DFT results

[PET-OMat-S (machine-learned potential)] Ir2Pd [I4/mmm], -0.8% biaxial strain in the (001) plane (remark: without LO-TO splitting): highest phonon wavenumber at q = 0 (without LO–TO splitting) = 192 cm⁻¹